First-principles data

crystal, symmetry, theory, result
rhombohedral CeAc3O6, No. 148, r²SCAN+U, mean electron mass 0.43 electron masses
monoclinic Rb3Y2PuO6, No. 12, HSE06 hybrid DFT, computed band gap 2.5 eV